{"formula": "Ta2NiC2", "sg": "I4/mmm", "xc": "DFT (r2SCAN)", "modulus of rigidity (G) [GPa]": 172.4, "elastic modulus [GPa]": 429}
{"formula": "MgSe", "sg": "#136", "xc": "hybrid DFT (HSE06)", "computed min. direct gap [eV]": 3.61, "computed E_g (with SOC) [eV]": 3.54, "observed": "MgSe (zincblende, F-43m): band gap = 4.0 eV"}
{"formula": "FeLiSe2", "sg": "#1", "xc": "r2SCAN+rVV10", "energetic preference for ferromagnetism over the lowest-lying alternative ordering [meV per magnetic atom]": -414.8}
{"formula": "Ni2FeGe2", "sg": "#8", "xc": "DFT (r2SCAN)", "mass per unit volume [g/cc]": 7.93, "energy relative to the most stable decomposition products [meV atom⁻¹]": 60, "E_coh [eV/atom]": 4.50, "electronic DOS g(E_F) [per eV per atom]": 0.47}
{"formula": "GaFeCu2Te4", "sg": "#121", "xc": "r2SCAN+rVV10", "net spin moment [μB/atom]": 0.00}
{"formula": "Tc3Ba2O8 (001) surface", "sg": "#65", "xc": "DFT (r2SCAN)", "E_surf [J/m²]": 1.26}
{"formula": "Fe2BaO4", "sg": "#36", "xc": "DFT (r2SCAN)", "incompressibility [GPa]": 74}
{"formula": "WNbS4", "sg": "#187", "xc": "DFT (r2SCAN)", "modulus of rigidity (G) [GPa]": 27, "elastic modulus [GPa]": 66}